Within GGA-PBEsol, Mg2Sc2Au2AgZn (space group P-4m2) is found to have a near-Fermi-level density of states (DOS, window half-width ≈ 0.2 eV) of 0.556 states/eV per atom, a G_VRH of 37.81 GPa, a VRH Young's modulus of 99.99 GPa, a C11 of 160.0 GPa, a C12 of 39.23 GPa and a C13 of 81.38 GPa.
Within SCAN, CrRu2Ga (space group Fm-3m) is found to have a near-Fermi-level density of states (DOS, window half-width ≈ 0.2 eV) of 1.036 states/eV per atom, a mean magnitude of the group velocity on the Fermi surface of 1.926 10⁵ m/s, a spin polarization P close to the Fermi level of 77.72 % and a highest spin magnetic moment among all atomic sites of 1.782 μB.